First-principles data

According to r2SCAN-D4/SMD//B3LYP-D4, the aqueous cleavage of the Ge-O bond of Ge(OH)-OGeOH (a cluster model of GeO) by water (3 further explicit waters, in pure water, associative path) (remark: this method missed its lab check) has a Gibbs free energy of the reactant complex relative to the separated reactants at 25 °C of 16.5 kJ/mol, a relative Gibbs energy of intermediate 1 (adduct, 25 °C, separated reactants = 0) of -18.2 kJ/mol, a relative Gibbs energy of TS2 (3 H transfers, 25 °C, separated reactants = 0) of 0.2 kJ/mol, a free energy of intermediate 2 (an adduct) with respect to the isolated reactants at 25 °C of -12.2 kJ/mol, a Gibbs energy of the third transition state relative to the separated reactants (Ge-O forms and Ge-O breaks, 25 °C) of 7.5 kJ/mol and a Gibbs free energy of the product complex relative to the separated reactants at 25 °C of -10.5 kJ/mol.

According to LC-ωPBE-D3(BJ)/SMD//B3LYP-D4, the aqueous oxidation of the Ge-Si bond of GeH3-SiH3 (a cluster model of SiGe) by H2SO5 (3 further explicit waters, etchant at 1 mol/L, its parts already together, one-step oxidation) (remark: this method missed its lab check) has a Gibbs free energy of the reactant complex relative to the separated reactants at 25 °C of 28.4 kJ/mol, a transition-state Gibbs free energy relative to separated reactants, Ge-O and Si-O formation, Ge-Si and O-O cleavage and 2 H transfers at 25 °C of 145.5 kJ/mol and a Gibbs free energy of the product complex relative to the separated reactants at 25 °C of -425.4 kJ/mol.

According to r2SCAN-D4/SMD//B3LYP-D4, the aqueous Zr(OH)2F-OZr(OH)3 + H3PO4 reaction (Zr–O cleavage, ZrO2 cluster model) (3 further explicit waters, etchant at 1 mol/L, a path on which the metal first binds the new group) (remark: this method missed its lab check; includes the metal's uptake of water; the metal may hold too few waters; forms with a further bridge, which can be much lower, were left out) has a Gibbs free energy of the reactant complex relative to the separated reactants at 25 °C of -92.6 kJ/mol, a ΔG‡(TS1) vs. separated reactants (Zr–O formation, 25 °C) of -92.4 kJ/mol, a ΔG(INT1) at 25 °C relative to separated reactants (scissile bond intact, incoming non-water ligand coordinated to the metal) of -126.6 kJ/mol, a Gibbs free energy of the second transition state (H transfer) relative to the separated reactants at 25 °C of -115.0 kJ/mol, a relative free energy of the bond-intact second intermediate bearing a new non-aqua ligand on the metal (25 °C, sum of isolated reactants set to zero) of -116.2 kJ/mol and a free energy of the third transition state (Zr-O bond breaking) with respect to the isolated reactants at 25 °C of -88.2 kJ/mol.

According to LC-ωPBE-D3(BJ)/SMD//B3LYP-D4, Si–Si bond cleavage by water in the Si cluster model SiH2(SiH3)-SiH3 in the aqueous phase (1 further explicit water, in pure water, direct path with no adduct) (remark: this method missed its lab check) has a Gibbs free energy of the reactant complex relative to the separated reactants at 25 °C of 19.3 kJ/mol, a TS ΔG relative to infinitely separated reactants, Si-O bond formation, Si-Si bond cleavage and H transfer, 25 °C of 172.7 kJ/mol and a Gibbs free energy of the product complex relative to the separated reactants at 25 °C of -32.5 kJ/mol.